DFT results

When tetrakis(dimethylamido)hafnium adsorbed on a full inhibitor layer of phenol (bound by phenol → C6H5O* + ½ H2; 2.5 per nm²) on bare Ru(0001) surface (1.57 nm² supercell, gas pressure 10 Pa) is calculated with transition-state theory on r2SCAN+rVV10 (remark: not checked against measurements; with estimated vibrations), the log10 of the equilibrium site occupancy (fraction of sites) by the intact molecule at 250 °C, neglecting reactions is -7.1.
When bis(ethylcyclopentadienyl)ruthenium adsorbed on a full inhibitor layer of CF3C2H4SH (bound by CF3C2H4SH → C3H4SF3* + ½ H2; 5.6 per nm²), less one molecule per cell, on clean TiN(100) surface (1.78 nm² supercell, gas pressure 10 Pa) is calculated with transition-state theory on r2SCAN+rVV10 (remark: not checked against measurements; with estimated vibrations), the log10 of the equilibrium site occupancy (fraction of sites) by the intact molecule at 250 °C, neglecting reactions is -8.3.
When tricarbonyl(trimethylenemethane)ruthenium adsorbed on a full inhibitor layer of butanethiol (bound by BuSH + NH2* → C4H9S* + NH3; 3.4 per nm²), less one molecule per cell, on (2×1)-reconstructed Si(100) with each dimer capped by one NH2 and one H (NH2 groups all on the same side of the row) (1.18 nm² supercell, gas pressure 10 Pa) is calculated with transition-state theory on r2SCAN+rVV10 (remark: not checked against measurements; with estimated vibrations), the log10 of the equilibrium site occupancy (fraction of sites) by the intact molecule at 250 °C, neglecting reactions is -8.7.
We ran transition-state theory on r2SCAN+rVV10 on (benzene)(1,3-cyclohexadiene)ruthenium adsorbed on β-Si3N4(0001) with 6.0 OH and 6.0 NH per nm² (1.50 nm² cell, gas at 10 Pa) (remark: not checked against measurements; the slab has a lower form) and found that its log10 of the equilibrium site occupancy (fraction of sites) by the intact molecule at 250 °C, neglecting reactions is -7.7.
We ran transition-state theory on rev-vdW-DF2//r2SCAN+rVV10 on MoOCl4 adsorbed on a full inhibitor layer of aniline (bound by aniline → C6H6N* + ½ H2; 2.7 per nm²) on bare W(110) (1.48 nm² cell, gas at 10 Pa) (remark: not checked against measurements; the inhibitors move aside, over an unknown barrier; with estimated vibrations) and found that its log10 of the equilibrium site occupancy (fraction of sites) by the intact molecule at 400 °C, neglecting reactions is 0.0.
We ran transition-state theory on r2SCAN+rVV10 on HfCl4 adsorbed on a full inhibitor layer of 1,3-diisopropylimidazol-2-ylidene (bound by IiPr → IiPr*; 1.3 per nm²), less one molecule per cell, on bare Cu(111) surface (1.48 nm² supercell, gas pressure 10 Pa) (remark: not checked against measurements; with estimated vibrations) and found that its log10 of the equilibrium site occupancy (fraction of sites) by the intact molecule at 250 °C, neglecting reactions is 0.0.
We ran transition-state theory on ωB97M-V//r2SCAN+rVV10 on bis(1-dimethylamino-2-propoxo)copper adsorbed on a full inhibitor layer of (dimethylamino)trimethylsilane (bound by SiMe3(NMe2) + H* → SiC3H9* + C2H7N; 2.8 per nm²), less one molecule per cell, on amorphous SiO2 surface with an OH density of 4.1 nm⁻² (1.45 nm² supercell, gas pressure 10 Pa) (remark: not checked against measurements; one patch of a glass that a learned potential made; the slab has a lower form; with estimated vibrations) and found that its log10 of the equilibrium site occupancy (fraction of sites) by the intact molecule at 250 °C, neglecting reactions is -3.9.
We ran transition-state theory on rev-vdW-DF2//r2SCAN+rVV10 on tetrakis(dimethylamido)hafnium adsorbed on hydroxylated rutile SnO2(110), with 4.7 terminal OH and 4.7 bridging OH per nm² (1.29 nm² cell, gas at 10 Pa) (remark: not checked against measurements; a lower, reacted state exists; an electron probably moves on adsorption; sensitive to the slab's thickness) and found that its log10 of the equilibrium site occupancy (fraction of sites) by the intact molecule at 250 °C, neglecting reactions is -5.2.
When tetrakis(dimethylamido)hafnium adsorbed on a full inhibitor layer of (dimethylamino)trimethylsilane (bound by SiMe3(NMe2) → SiC5H14N* + H*; 2.7 per nm²), less one molecule per cell, on clean CoSi2(111) surface with Si-Co-Si trilayer termination (1.10 nm² supercell, gas pressure 10 Pa) is calculated with transition-state theory on rev-vdW-DF2//r2SCAN+rVV10 (remark: not checked against measurements; with estimated vibrations), the log10 of the equilibrium site occupancy (fraction of sites) by the intact molecule at 250 °C, neglecting reactions is -5.6.
When MoF6 adsorbed on bare amorphous HfO2 (1.19 nm² cell, gas at 10 Pa) is calculated with transition-state theory on HSE06-D3(BJ)//r2SCAN+rVV10 (remark: not checked against measurements; a lower, reacted state exists; includes a rearrangement of the surface; one patch of a glass that a learned potential made), the log10 of the equilibrium site occupancy (fraction of sites) by the intact molecule at 250 °C, neglecting reactions is 0.0.
We ran transition-state theory on rev-vdW-DF2//r2SCAN+rVV10 on (1-ethyl-1,4-cyclohexadiene)(ethylbenzene)ruthenium adsorbed on native oxide of molybdenum, modeled as amorphous MoO3 with 4.1 OH per nm² (1.46 nm² supercell, gas pressure 10 Pa) (remark: not checked against measurements; one patch of a glass that a learned potential made) and found that its log10 of the equilibrium site occupancy (fraction of sites) by the intact molecule at 250 °C, neglecting reactions is 0.0.
We ran transition-state theory on optB88-vdW//r2SCAN+rVV10 on HfCl4 adsorbed on a full inhibitor layer of (dimethylamino)trimethylsilane (bound by SiMe3(NMe2) + H* → SiC3H9* + C2H7N; 2.8 per nm²), less one molecule per cell, on wurtzite-phase ZnO(0001) hydroxylated to a coverage of 5.6 bridge-bonded OH per nm² (1.44 nm² supercell, gas pressure 10 Pa) (remark: not checked against measurements; the polar slab has an unscreened field; with estimated vibrations) and found that its log10 of the equilibrium site occupancy (fraction of sites) by the intact molecule at 250 °C, neglecting reactions is 0.0.
When ethanol adsorbed on bare cubic TaN(100), distorted (1.54 nm² cell, gas at 10 Pa) is calculated with transition-state theory on optB88-vdW//r2SCAN+rVV10 (remark: not checked against measurements; a structure isn't fully relaxed; its electronic state is in doubt; the ideal slab's distortion is peculiar to this cell), the log10 of the equilibrium site occupancy (fraction of sites) by the intact molecule at 250 °C, neglecting reactions is -2.0.
When tetrakis(dimethylamido)hafnium adsorbed on a full inhibitor layer of bis(dimethylamino)dimethylsilane (bound by SiMe2(NMe2)2 + H* → SiC4H12N* + C2H7N; 2.8 per nm²) on wurtzite CoO(0001) with 5.7 bridging OH per nm² (a model of native cobalt oxide) (1.40 nm² supercell, gas pressure 10 Pa) is calculated with transition-state theory on optB88-vdW//r2SCAN+rVV10 (remark: not checked against measurements; this method nearly closes the oxide's gap; with estimated vibrations), the log10 of the equilibrium site occupancy (fraction of sites) by the intact molecule at 250 °C, neglecting reactions is -7.9.
We ran transition-state theory on r2SCAN+rVV10 on MoO2Cl2 adsorbed on a full inhibitor layer of acetic acid (bound by AcOH → C2H3O2* + ½ H2; 7.2 per nm²), less one molecule per cell, on bare Pt(111) surface (1.67 nm² supercell, gas pressure 10 Pa) (remark: not checked against measurements; with estimated vibrations) and found that its log10 of the equilibrium site occupancy (fraction of sites) by the intact molecule at 400 °C, neglecting reactions is -7.7.
We ran transition-state theory on r2SCAN+rVV10 on HfCl4 adsorbed on a full inhibitor layer of aniline (bound by aniline → C6H6N* + ½ H2; 2.4 per nm²), less one molecule per cell, on bare Ta(110) surface (1.23 nm² supercell, gas pressure 10 Pa) (remark: not checked against measurements; with estimated vibrations) and found that its log10 of the equilibrium site occupancy (fraction of sites) by the intact molecule at 250 °C, neglecting reactions is 0.0.